Compound, System, Functional, Remark, "W_sep, cleavage plane in CoSi₂ behind its interfacial layer [J m-2]"
the coincidence interface of Si-terminated CoSi2(111) with Ta-terminated WC-type TaN(0001), "matched at 7:12 surface cells, rotated by 10.9°, TaN strained by -2.2% and -2.2%", RPBE, not checked against measurements; an idealized interface, 2.29